## Sr3SSe2 (Immm), (010) surface, 9.2 Å film
DFT (PBEsol) results
calculated band gap: 2.18 eV

## cesium iridium hydride Cs3IrH6 (Fm-3m, no. 225), (110) surface, 12.7 Å thick film
DFT-LDA results
IP: 3.38 eV